We ran DFT-HSE06 on monoclinic BaSbAsP (space group Cm) and found that its theoretical E_gap is 0.66 eV.
When neutral Ti_Hf in a sheet of SnTiHfS6 (supercell of 36 atoms) is calculated with DFT-r2SCAN, the theoretical largest energy gap near the Fermi level is 0.793 eV and the theoretical energy gap between occupied and unoccupied states is 0.793 eV.
We ran r2SCAN+D3(BJ) on Mg2HgZn5S8 (space group P3m1) and found that its theoretical largest energy gap near the Fermi level is 1.607 eV and its theoretical energy gap between occupied and unoccupied states is 1.607 eV.
We ran DFT-r2SCAN on ε-tricobalt nitride and found that its electronic density of states near the Fermi level (within about 0.4 eV) is 0.998 states/eV per atom, its near-EF spin polarization is -66.61 % and its highest spin moment of any atom is 1.312 μ_B.
When tetragonal Ni2PdIrSi2 (space group P4mm) is calculated with DFT (LDA), the electronic density of states near the Fermi level (within about 0.4 eV) is 0.367 states/eV per atom.
We ran r2SCAN-L on Rb substituting for K in KNbO3 (space group Amm2) (1 in 6) (remark: doubtful: it includes the strain energy of another functional's geometry) and found that its ΔE_sub is 0.35 eV.
We ran PET-OMat-S (machine-learned potential) on Ba_Cs in cubic CeNaCs2Cl6 (space group Fm-3m) (1 of 8 replaced) and found that its ΔE_sub is 0.31 eV.
We ran v2-sregTM on the (110) surface of cubic NiIrScY (space group F-43m) (t_film = 9.2 Å) and found that its work function Φ is 3.56 eV.
When the (100) surface of tetragonal RhIr3 (space group I4/mmm) (t_film = 7.6 Å) is calculated with DFT-r2SCAN, the mean distance to the closest neighbouring atom is 2.628 Å, the slab thickness between the outermost nuclei is 5.726 Å and the shortest interatomic distance d_min is 2.598 Å.
We ran HISS on the (110) surface of monoclinic Zr3Sr2O8 (space group C2/m) (t_film = 11.2 Å) and found that its EA is 1.24 eV.
When the (10-10) surface of hexagonal Al3Pd2RhHf3 (space group P-62m) (t_film = 18.6 Å) is calculated with r2SCAN+D3(BJ)-ATM, the work function Φ is 3.98 eV.
We ran MS0 on neutral Ni_Nb in hexagonal AlNi2Nb (space group P6_3/mmc) (32-atom host supercell, chemical potentials taken from the elemental phases) (remark: doubtful: it includes the strain energy of another functional's geometry) and found that its defect formation enthalpy ΔHf is 2.06 eV.
We ran PET-OMat-S (machine-learned potential) on monoclinic Ta4Se3S3 (space group Pm) and found that its Debye temperature (elastic) is 275.0 K.
When tetragonal Al2Ga2InN5 (space group I4mm) is calculated with DFT-PBEsol, the bulk elastic modulus is 213 GPa.
We ran DFT-HSE06 on a neutral Cu-on-In antisite (next to 12 Cu and 4 In) in HfCu8In3 (space group P1) (36-atom cell) and found that its electronic density of states near the Fermi level (within about 0.4 eV) is 0.171 states/eV per atom.
We ran DFT (LDA) on a neutral Se-on-Hg antisite (next to 4 Te) in Hg2ZnSeTe2 (space group P3m1) (24-atom cell) and found that its total magnetization of the cell is 1.914 μ_B and its highest spin moment of any atom is 0.786 μ_B.
We ran DFT-r2SCAN on the (10-10) surface of hexagonal Ir5Cr (space group P-62m) (t_film = 16.2 Å) (remark: doubtful: the cells may be in different spin or electronic states, so their differences needn't come from the stated change) and found that its work function Φ is 5.05 eV.
When the (001) surface of CrAl8 (space group I4/mmm) (3.9 Å film) is calculated with DFT-r2SCAN, the highest spin moment of any atom is 3.795 μ_B.
We ran DFT-HSE06 on hexagonal GaPtCa (space group P-6m2) and found that its electronic density of states near the Fermi level (within about 0.4 eV) is 0.458 states/eV per atom.
We ran HISS on In_Ge (6-fold site) in trigonal Ta10Ge7 (space group P-31m) (1 of 14 replaced) and found that its electronic density of states near the Fermi level (within about 0.4 eV) is 0.366 states/eV per atom.
When Ir_Ru in B20 RuGe (space group P2_13) (1 of 16 replaced) is calculated with DFT-r2SCAN, the cell length a is 4.860 Å, the average distance from the dopant site to its 13 nearest neighbors is 2.794 Å and the ΔV_atom/V_atom is 0.354 %.
When the (001) surface of monoclinic AgPtO2 (space group P2/m) (t_film = 19.5 Å) is calculated with r2SCAN+SOC, the work function Φ is 5.60 eV.
We ran HISS on neutral La_Ca in tetragonal ZnLaCa (space group I4mm) (supercell of 27 atoms) and found that its electronic density of states near the Fermi level (within about 0.4 eV) is 0.739 states/eV per atom.
We ran PET-OMat-S (machine-learned potential) on hexagonal Pd2RuMg3Ge3 (space group P-62m) and found that its elastic modulus C44 is 41.83 GPa, its polycrystalline Poisson's ratio ν (Hill average) is 0.326, its aggregate compressional wave velocity VP is 4.733 km s⁻¹, its speed of sound (shear waves, polycrystal) is 2.405 km s⁻¹ and its Debye temperature (elastic) is 315.8 K.